[PBEsol (partly with r2SCAN force constants) + T-matrix and Boltzmann transport] alpha-Ga2O3 (R-3c), C on O's site, charge +4, C relaxed off the site, like an interstitial beside a vacancy, no free-carrier scattering, 1e20 defects/cm³, averaged over directions (remark: the same calculation in r2SCAN missed its lab check on dopants that give free carriers; the defect's scattering is probably a little low): suppression of the phonon thermal conductivity at 300 K = 40 %, Δ(1/κ) at 300 K = 44 m K/kW
[r2SCAN+rVV10] initially clean m-HfO2(001) with 8.5 HCl/nm² adsorbed (rearranged structure), 1.05 nm² cell (remark: a rebuilt layer, which a real surface needn't reach; from a provisional projection): initial-state average ICOHP of the back bonds to O left unbroken, for surface Hf that gains 1 added Cl neighbours = -4.99 eV, final-state average ICOHP of the unbroken back bonds to O of surface Hf atoms having 1 added Cl neighbors = -4.61 eV
[r2SCAN+rVV10] bare GaN(10-10), etch step CHF3(g) → CF2 (near the surface, with no covalent bond to it) + F (on 1 Ga) + H (on 1 N) (CHF3 breaking its C-F bond), 0.99 nm² cell (remark: not checked against measurements): activation energy from the adsorbed state = 0.69 eV, relative TS energy (separated reactants = 0) = 0.09 eV, activation energy of the reverse reaction = 0.26 eV, effective barrier (largest energy rise from an earlier to a later state along the pathway) = 0.69 eV
[TASK] N vacancy in the near-interface region of SiO2 on polar-face GaN, 1.3 Å into the GaN from interface 1, the Ga face, (0001), of GaN against SiO2, at a site bonded to 4 Ga (remark: one site in one model; the defect moves or rebonds away from this site; includes a wider rearrangement of the stack; the same calculation in HSE06 missed its lab check): U_eff (q = 0) = 0.65 eV, U_eff (q = -1) = 0.96 eV, U_eff (q = -2) = 0.03 eV
[ωB97M-V//ωB97X-D3(BJ)] gas-phase dissociative ionization e⁻ + MoO2(OiPr) → MoO(OiPr) + O⁺ + 2 e⁻ (remark: not checked against measurements): reaction threshold energy from thermochemistry at 0 K = 19.99 eV
[LDA] Lu-substituted wurtzite AlN (16.7% cation-site substitution), (0001) film at -2% biaxial strain, one quasi-random Al40Lu8N48 cell, single domain (remark: the same calculation in r2SCAN+rVV10 missed its lab check): d33,eff of a clamped film along the film normal = 4.48 pm/V
[r2SCAN+rVV10] wurtzite GaN with La on 8.33% of the cation sites, (0001) film at +3% biaxial strain, one quasi-random Ga44La4N48 cell: ECN of Ga = 3.9, mean Ga bond length = 1.983 Å, ECN of La = 4.2, mean La bond length = 2.367 Å, ECN of N = 3.8, mean N bond length = 1.989 Å
[scalar-relativistic ωB97M-V] isolated system of one neutral titanium atom and one neutral cobalt atom, lowest electronic state found, relative to the separate atoms (remark: not checked against measurements): potential energy of interaction with the atoms 1.1 Å apart = 30.21 eV, potential energy of interaction with the atoms 1.2 Å apart = 16.22 eV, potential energy of interaction with the atoms 1.3 Å apart = 8.106 eV, potential energy of interaction with the atoms 1.4 Å apart = 3.649 eV, potential energy of interaction with the atoms 1.5 Å apart = 1.347 eV, potential energy of interaction with the atoms 1.6 Å apart = 0.298 eV
[transition-state theory on rev-vdW-DF2//r2SCAN+rVV10] amorphous SiO2 with 4.1 OH per nm², reaction O-H* + CoCp2 → O-Co(C5H5)* + CpH (CoCp2 = bis(cyclopentadienyl)cobalt) at a full inhibitor layer of (dimethylamino)trimethylsilane (bound by SiMe3(NMe2) + H* → SiC3H9* + C2H7N; 2.8 per nm²), less one molecule per cell,, 1.45 nm² cell, gas at 10 Pa (remark: not checked against measurements; one patch of a glass that a learned potential made; the slab has a lower form; with estimated vibrations): activation energy of the reaction from the adsorbed state, from the local Arrhenius slope at 250 °C = 1.54 eV, base-10 logarithm of the unimolecular rate constant from the adsorbed state in s⁻¹ at 250 °C = -4.0, log10 of the backward rate constant (s⁻¹) at 250 °C = 7.5, E_a for desorption of the gaseous product (Arrhenius, 250 °C) = 0.82 eV, log10 of the first-order rate constant for desorption of the gaseous product in s⁻¹ at 250 °C = 10.8, log10 of the reactive sticking coefficient at 250 °C = -14.8
[r2SCAN ΔSCF] α-Al2O3 (R-3c), interstitial H next to interstitial H, charge +2, atom: Al with 6 O at 1.81 to 2.21 Å, 4.0 Å from the defect (remark: such values missed their lab check, which had only other elements): ΔBE(Al 2p) vs. defect-free bulk = 0.82 eV, initial-state component of the aluminum 2p XPS chemical shift, referenced to the defect-free host = 0.81 eV, screening contribution to the Al 2p binding-energy shift with respect to the pristine crystal = 0.01 eV
[RPBE] Si dangling bond with three C back bonds near the interface of SiO2 on 4H-SiC{0001} polar faces, 0.8 Å into the 4H-SiC from interface 1, the Si face, (0001), of 4H-SiC against SiO2, total charge 0, reaction: Si-H + HF → Si-F + H2 (remark: one path at one site in one model; not checked against measurements): forward barrier height = 1.39 eV, activation energy of the reverse reaction = 1.84 eV, energy change of the reaction (products minus reactants) = -0.45 eV
[LAK + defect scattering theory] Al3Nb (I4/mmm), Ti on Nb's site, D022 structure (remark: not checked against measurements; only the initial slope, as a whole at.% may add far less; may not be converged with the cell's size): direction-averaged residual resistivity per atomic percent in the dilute limit = 108 μΩ cm per at.%
[r2SCAN+rVV10] CF2 adsorption on clean P6_3mc ZnO(10-10), coverage 0.75 per nm², intact (remark: a bond of the surface opens): shortest bond length between an C atom of the adsorbate and an Zn atom of the surface = 1.98 Å, shortest bond length between an C atom of the adsorbate and an O atom of the surface = 1.39 Å, largest change in C-F bond length on adsorption = 0.068 Å
[ωB97M-V//ωB97X-D3(BJ)] gaseous CoCl(tmeda), name: chloro(tetramethylethylenediamine)cobalt (remark: an electronic state is unsure): positive-ion energy change on relaxing from the neutral's geometry = -0.21 eV
[scalar-relativistic ωB97M-V] an isolated pair of neutral Ne and Tc atoms, lowest electronic state found, relative to the separate atoms (remark: not checked against measurements): potential energy of interaction with the atoms 0.5 Å apart = 867.4 eV, potential energy of interaction with the atoms 0.6 Å apart = 473.0 eV, potential energy of interaction with the atoms 0.7 Å apart = 268.7 eV, potential energy of interaction with the atoms 0.8 Å apart = 162.4 eV, potential energy of interaction with the atoms 0.9 Å apart = 103.8 eV, potential energy of interaction with the atoms 1 Å apart = 68.41 eV
[RPBE//r2SCAN+rVV10] originally bare m-ZrO2(-111) slab with 5.3 S atoms/nm² substituted on O sites, 1.33 nm² cell: change in vacuum level on surface modification, aligned to the potential in the slab interior = 1.35 eV
[LC-ωPBE-D3(BJ)/SMD//B3LYP-D4] tin-oxo resist model compound Sn(CH3)(OH)2-OSn(OH)2CH3 undergoing Sn–O cleavage by HF in aqueous medium, 3 further explicit waters, etchant at 1 mol/L, an alternative to the lowest path found, a path on which the metal first binds the new group (remark: this method missed its lab check; rough, as a constrained structure stands in for a saddle; the metal has fewer neighbors than in many solids, so may react far more easily than its film; the metal may hold too few waters; ωB97M-V's barriers on metals are below measured ones; forms with a further bridge, which can be much lower, were left out): overall free-energy barrier ΔG‡ (25 °C, largest climb from the reactants or any earlier minimum) = 49.5 kJ mol⁻¹
[rev-vdW-DF2 with HSE06 band edges] FeSi-type RuSi (P213), interstitial Cr, with the pure elements as reservoirs (remark: an unsure finite-size correction; a lower state may be missing; not checked against measurements): formation energy (E_F = E_g/2) = 5.07 eV, stable charge state q at midgap E_F = 2 e
[HSE06-D3(BJ)//r2SCAN+rVV10] NiCl2(10-14), reaction Ni* + Cl* + HNMe2(g) → Ni(NMe2)* + HCl(g) at a top Ni atom (originally bonded to 5 Cl), 1.44 nm² cell (remark: not checked against measurements): reaction energy ΔE for taking up the ligand = 0.73 eV
[rev-vdW-DF2] saddle point for F migration into the W(110) surface, 1.8 F atoms/nm², between its most stable site up to 2.15 Å deep and that 2.15 to 4.3 Å deep: max. host atom displacement = 0.36 Å, host-lattice strain energy = 2.95 eV
[ωB97M-V//PBE0-D3(BJ)] gas-phase reaction TiMeCl3 → TiMeCl2 + Cl: bond dissociation enthalpy at 298 K = 393.4 kJ mol⁻¹, reaction Gibbs free energy at 298 K and 1 bar = 348 kJ mol⁻¹, reaction Gibbs free energy at 500 K and 1 bar = 318 kJ mol⁻¹, reaction Gibbs free energy at 700 K and 1 bar = 289 kJ mol⁻¹
[r2SCAN with semicore states] amorphous In-Ga-Zn oxide (In:Ga:Zn = 1:1:2), Zn atom (bonded to 4 O at 1.91 to 2.05 Å), defect-free, quenched sample 5 (remark: such values missed their lab check; a learned potential made the glass; the sign means little, as η is near 1): ⁶⁷Zn quadrupole coupling constant (C_Q) = -10.2 MHz
[HSE06-D3(BJ)//r2SCAN+rVV10] HfF4(100), reaction Hf(NMe2)3* + F* → Hf vacancy + HfF(NMe2)3(g) at a top Hf atom (originally bonded to 6 F), 1.52 nm² cell (remark: not checked against measurements; a state may be metastable): desorption energy of the etching product = 2.79 eV
[transition-state theory on ωB97M-V//PBE0-D3(BJ)] gas-phase reaction Al(NMe2)3 + H2S → Al(NMe2)2(SH) + HNMe2 (remark: not checked against measurements; the reactants first form a complex; the barrier from the reactants' complex may be much higher): log10 of the pseudo-first-order rate coefficient (s⁻¹) at 200 °C under 100 Pa of the co-reactant = 3.3, log10 of the pseudo-first-order rate coefficient (s⁻¹) at 300 °C under 100 Pa of the co-reactant = 3.2, log10 of the pseudo-first-order rate coefficient (s⁻¹) at 400 °C under 100 Pa of the co-reactant = 3.1